Simulation summary

When B substituting for Si in La2Si3O9 (P63/m) (1 in 6) is calculated with DFT-LDA, the computed widest DOS gap near the Fermi level EF is 4.078 eV and the computed electronic gap between occupied and empty levels is 0.222 eV.